Calculated properties

* Sc2In3 (P4/m), (100)-oriented surface, film thickness 17.7 Å: LDA density of states within about 0.2 eV of the Fermi level 0.804 states/eV per atom
* Ru6Pt (C2/m): vdW-DF3-opt2 density of states within about 0.2 eV of the Fermi level 1.005 states/eV per atom
* zirconium fluoride (Ccce), 2D slab, layer count 2: AM05 ionization potential 9.75 eV
* ZrSeTe (P63mc), sheet, 3 layers: mBEEF electron affinity 5.11 eV
* In6GaP3Sb4 (Cm): r2SCAN density 5.319 g/cm³, mean distance to the nearest neighbour 2.618 Å, lattice constant a 19.12 Å, lattice constant b 4.393 Å, lattice constant c 10.71 Å, β of the conventional cell 111.7 °
* anticotunnite lithium sulphide, neutral Li monovacancy (VLi) (3-fold site), Li-rich case, periodic cell with 48 atoms: SevenNet-l3i5 (machine-learned potential) defect formation energy 1.92 eV
* Ag2ZnSiO4 (I-4), (100) surface, 4.9 Å film: MS0 ionization potential 5.49 eV
* Pt4SSe5Te2 (P1), neutral antisite Pt on the Te sublattice (PtTe) (site 1 of 2), calculated in a cell of 24 atoms: HSE06 density of states within about 0.4 eV of the Fermi level 0.142 states/eV per atom
* CrGa2Sb2 (Ibam): optB86b-vdW net moment 0.39 μB per atom
* Zr2TiPd3GeSi2 (Imm2): PBEsol (remark: doubtful) mean electron mass 0.79 electron masses
* Nb3AsSe3 (P63/m), Pb substituting for As, 1 in 4: PBEsol substitution energy 2.90 eV
* WC-type niobium mononitride, Cd replacing Nb (CdNb), 1 out of 18: LDA density of states within about 0.4 eV of the Fermi level 0.236 states/eV per atom
* CsReCl6 (R-3), (11-20)-oriented surface, film thickness 9.3 Å: r2SCAN ionization potential 6.52 eV
* La2Zr2GeO9 (C2/m), neutral antisite Ge on the Zr sublattice (GeZr) (site 1 of 2), calculated in a cell of 28 atoms: r2SCAN mean outward shift of the defect site's first shell of neighbours -0.161 Å, largest shift of a host atom 0.223 Å
* NaYSSe (R3m): r2SCAN mean electron mass 0.54 electron masses
* TiCoNiZn (F-43m): OFR2 density of states within about 0.2 eV of the Fermi level 0.872 states/eV per atom, mean Fermi velocity 2.749 10⁵ m/s
* Ta2Ir2Au (P4/mbm), neutral Ir-on-Ta antisite, 30-atom cell: HSE06 density of states within about 0.4 eV of the Fermi level 0.421 states/eV per atom
* In3Se2S2 (C2/m), (110)-oriented surface, film thickness 14.8 Å: PET-OMat-S (machine-learned potential) surface energy 0.25 J/m²
* Ca2Cu3InGa4 (P-4m2): PBEsol density of states within about 0.4 eV of the Fermi level 0.415 states/eV per atom
* Cr8B3C (P422): r²SCAN-L energy of formation -0.20 eV per atom
* Ge5Si (C2/m), (001) surface, 10.2 Å film, hydrogen-capped: PBEsol electron affinity 3.55 eV
* Mg2Zr3Pd3 (P6_3/mcm), neutral Pd monovacancy (VPd), calculated in a cell of 32 atoms: SG4 density of states within about 0.4 eV of the Fermi level 0.847 states/eV per atom
* La2Cd2PSbO2 (P4mm), F replacing O (FO), 1 out of 8: LDA (remark: doubtful: it includes the strain energy of another functional's geometry) substitution energy 0.57 eV
* Te2SeO7, vanadium replacing Te in a sheet, 1 out of 8: mBEEF electron affinity 6.40 eV
* VIr8Ni2 (C2/m), (100)-oriented surface, film thickness 13.0 Å: HSE06 (remark: doubtful: it includes the strain energy of another functional's geometry) surface energy 2.77 J/m²
* orthorhombic TlO4Cl, (001)-oriented surface, film thickness 3.7 Å: HSEsol+SOC theoretical band gap 5.54 eV
* Zr3TiWSi3 (P-6c2), Sc replacing Ti (ScTi), 1 out of 4: PET-MAD-S 1.6 (machine-learned potential) substitution energy 0.52 eV
* Ba3AuGa (Fmmm), neutral Ba monovacancy (VBa) (4-fold site), 30-atom cell, chemical potentials of the pure elements: HSE06 (remark: doubtful: it includes the strain energy of another functional's geometry) defect formation energy 1.00 eV
* SrCaPtAu (F-43m), (110)-oriented surface, film thickness 10.2 Å: r2SCAN surface energy 0.63 J/m²
* TaNb2MoCo8 (P-4m2), vanadium replacing Nb, 1 out of 4: r2SCAN (remark: doubtful: the cells may be in different spin or electronic states, so their differences needn't come from the stated change) substitution energy -2.34 eV
* Ba6Ni5O15 (R32), Ag substituting for Ni (site 2 of 3), 1 in 5: PBE0 theoretical gap between filled and empty levels 2.504 eV, net spin moment of the cell 5 μB, largest spin moment on one atom 1.937 μB
* SrRuIrSi2 (I-4m2): r2SCAN lattice constant a 4.182 Å, lattice constant c 10.34 Å